Calculated properties

compound  system  functional  remark  result
sublimation 1/3 Al3(CH2SiMe3)6H3(s) → AlC8H23Si2(g) (CH2SiMe3 has SMILES C[Si](C)(C)[CH2-])  molecular solid, space group P21/c, 4 f.u. per primitive cell, ordered approximation to the disordered crystal  PBE0-D4//rev-vdW-DF2  the same calculation in rev-vdW-DF2 missed its lab check on differences between like compounds  static sublimation energy (no vibrations) 147.3 kJ/mol; sublimation enthalpy at 298 K (estimated as the static energy minus 2RT) 142.4 kJ/mol
solid Zr(hmds)2(NMe2)Cl  molecular solid, space group: P21/c, formula units per primitive cell: 8  rev-vdW-DF2  this method missed its lab check on differences between like compounds; this functional's sublimation energies depend on the pseudopotentials  static sublimation energy (no vibrations) 133.3 kJ/mol; sublimation enthalpy at 298 K (estimated as the static energy minus 2RT) 128.3 kJ/mol; energy to separate the crystal into unrelaxed molecules 138.6 kJ/mol; energy change of a free molecule on relaxing from its shape in the crystal -5.3 kJ/mol
solid Cr(C11H12O)(CO)3 (C11H12O has SMILES C=C(C)C1Cc2ccccc2O1)  molecular crystal, space group P43212, 8 formula units per primitive cell  PBE0-D4//rev-vdW-DF2  the same calculation in rev-vdW-DF2 missed its lab check on differences between like compounds  static sublimation energy (no vibrations) 114.3 kJ/mol; sublimation enthalpy at 298 K (estimated as the static energy minus 2RT) 109.3 kJ/mol; D4 dispersion part of the static sublimation energy 108.5 kJ/mol
solid Y(C5H4SiMe3)3 (C5H4SiMe3 has SMILES C[Si](C)(C)c1cc[cH-]c1)  crystal type: molecular, space group: Pbca, formula units per cell: 8  r2SCAN-D4//rev-vdW-DF2  the same calculation in rev-vdW-DF2 missed its lab check on differences between like compounds  static sublimation energy (no vibrations) 132.7 kJ/mol; sublimation enthalpy at 298 K (estimated as the static energy minus 2RT) 127.7 kJ/mol; D4 dispersion part of the static sublimation energy 96.6 kJ/mol
solid Cr(C11H10)(CO)3 (C11H10 has SMILES C1=CC2CC1c1ccccc12)  molecular crystal, space group Pna2_1, Z = 4  rev-vdW-DF2  this method missed its lab check on differences between like compounds; this functional's sublimation energies depend on the pseudopotentials  static sublimation energy (no vibrations) 116.0 kJ/mol; sublimation enthalpy at 298 K 110.0 kJ/mol; energy to separate the crystal into unrelaxed molecules 119.0 kJ/mol; energy change of a free molecule on relaxing from its shape in the crystal -3.0 kJ/mol
solid Y(C14H26NO2)3 (C14H26NO2 has SMILES COCCN=C(C=C([O-])C(C)(C)C)C(C)(C)C)  molecular solid in P21/c, primitive cell of 4 formula units, assumed to pack like the corresponding erbium compound  r2SCAN-D4//rev-vdW-DF2  the same calculation in rev-vdW-DF2 missed its lab check on differences between like compounds  static sublimation energy (no vibrations) 160.0 kJ/mol; sublimation enthalpy at 298 K (estimated as the static energy minus 2RT) 155.1 kJ/mol; D4 dispersion part of the static sublimation energy 125.1 kJ/mol
solid C6H14S2Te (SMILES CC(C)S[Te]SC(C)C)  molecular crystal, space group P-1, 2 formula units per primitive cell  PBE0-D4//rev-vdW-DF2  the same calculation in rev-vdW-DF2 missed its lab check on differences between like compounds  static sublimation energy (no vibrations) 96.1 kJ/mol; sublimation enthalpy at 298 K 91.8 kJ/mol; D4 dispersion part of the static sublimation energy 95.9 kJ/mol
solid Gd(C2H12B2N)3(thf) (C2H12B2N has SMILES [BH3-][N+]([BH3-])(C)C)  molecular crystal, space group Pca21, 8 formula units per primitive cell, an ordered model of a disordered crystal  r2SCAN-D4//rev-vdW-DF2  the same calculation in rev-vdW-DF2 missed its lab check on differences between like compounds  static sublimation energy (no vibrations) 116.4 kJ/mol; sublimation enthalpy at 298 K (estimated as the static energy minus 2RT) 111.4 kJ/mol; D4 dispersion part of the static sublimation energy 78.8 kJ/mol
sublimation Al2(C9H14N2)2(Me)2(s) → Al2(C9H14N2)2(Me)2(g) (C9H14N2 has SMILES CC(C)(C)[N-]Cc1ccc[n-]1)  molecular solid, space group: C2/c, formula units per primitive cell: 4  r2SCAN+rVV10//rev-vdW-DF2  the same calculation in rev-vdW-DF2 missed its lab check on differences between like compounds  static sublimation energy (no vibrations) 163.6 kJ/mol; sublimation enthalpy at 298 K (estimated as the static energy minus 2RT) 158.6 kJ/mol
solid Fe(C15H19)2 (C15H19 has SMILES CC(C)c1c[c-](C(C)C)c2ccccc12)  molecular solid, space group: P21/c, formula units per primitive cell: 4  r2SCAN+rVV10//rev-vdW-DF2  the same calculation in rev-vdW-DF2 missed its lab check on differences between like compounds  static sublimation energy (no vibrations) 152.8 kJ/mol; sublimation enthalpy at 298 K (estimated as the static energy minus 2RT) 147.9 kJ/mol
sublimation 1/2 In2(dmae)2(Me)4(s) → InC6H16NO(g)  molecular crystal, space group Pna21  rev-vdW-DF2  this method missed its lab check on differences between like compounds; this functional's sublimation energies depend on the pseudopotentials  static sublimation energy (no vibrations) 129.2 kJ/mol; sublimation enthalpy at 298 K 123.8 kJ/mol
sublimation Mg2(NiPr2)2(tBu)2(s) → Mg2(NiPr2)2(tBu)2(g)  molecular solid, space group: P21/c, formula units per primitive cell: 4  r2SCAN-D4//rev-vdW-DF2  the same calculation in rev-vdW-DF2 missed its lab check on differences between like compounds  static sublimation energy (no vibrations) 119.4 kJ/mol; sublimation enthalpy at 298 K (estimated as the static energy minus 2RT) 114.5 kJ/mol; D4 dispersion part of the static sublimation energy 80.4 kJ/mol